crystal & symmetry & functional & F$_{vib}$(50 K) [meV atom⁻¹] & F$_{vib}$(100 K) [meV atom⁻¹] & F$_{vib}$(200 K) [meV atom⁻¹] & F$_{vib}$(298 K) [meV atom⁻¹] & F$_{vib}$(600 K) [meV atom⁻¹] & F$_{vib}$(1000 K) [meV atom⁻¹] \\
\hline
SrY$_{2}$O$_{4}$ & No. 63 & r²SCAN & 53 & 52 & 41 & 22 & -76 & -262 \\
SrBiMnFeO$_{6}$ & No. 146 & r2SCAN+U & 59 & 57 & 46 & 28 & -66 & -247 \\
Cu$_{3}$ZnCr$_{8}$Se$_{16}$ & No. 160 & r²SCAN & 31 & 28 & 10 & -19 & -150 & -384 \\
KCu$_{2}$(SO$_{4}$)$_{2}$(OH)$_{2}$ & No. 12 & r²SCAN & 112 & 110 & 101 & 86 & 9 & -142 \\
ZnMn$_{2}$S$_{4}$ & No. 227 & r²SCAN & 37 & 34 & 19 & -7 & -127 & -346 \\
Zn(O$_{2}$)F$_{2}$ & No. 13 & r2SCAN+rVV10 & 54 & 50 & 31 & 4 & -119 & -339 \\
β-V$_{2}$N & - & r²SCAN & 71 & 70 & 64 & 50 & -26 & -182 \\
BaIr2B2 & I4/mmm & r²SCAN & 52 & 49 & 33 & 8 & -105 & -313 \\
ordered Ga$_{0.2}$Al$_{0.8}$P & No. 44 & r²SCAN & 55 & 54 & 44 & 26 & -68 & -249 \\
CaFe$_{2}$O$_{4}$ & No. 63 & r2SCAN+U & 63 & 62 & 54 & 39 & -45 & -212 \\
LaScTeO$_{6}$ & No. 163 & r²SCAN & 68 & 66 & 57 & 40 & -46 & -215 \\
CsP$_{4}$N$_{7}$ & No. 62 & r²SCAN & 108 & 108 & 102 & 91 & 31 & -99 \\